Computed values

Q: What does RPBE give for interstitial N at the Σ9 (114)[1-10] symmetric tilt grain boundary in bcc Mo (one N atom per 0.21 nm² of boundary, pulled along its normal at 0 K with the lateral lattice held, 36-site bicrystal 4.5 Å across at its narrowest with boundaries 14 Å apart, strain counted from the clean bicrystal's length, tension positive) (remark: not fully relaxed)?
A: The normal traction at 15% strain is 15.2 GPa.

Task: estimate the GGA-PBEsol result for a perfect crystal of fcc Cu (mode I loading normal to (310) at 0 K, fixed cross-section, no shear, slip suppressed by the minimum cell size, tension positive).
Answer: normal traction at 33.75% strain 24.9 GPa, normal traction at 34.5% strain 24.9 GPa, normal traction at 36% strain 24.9 GPa, normal traction at 39% strain 24.8 GPa and normal traction at 42% strain 24.5 GPa